Simulation summary

Task: estimate the r²SCAN result for Na₄O₄Pb in P1̄.
Answer: electronic dielectric permittivity εel (r2SCAN meta-GGA) 3.19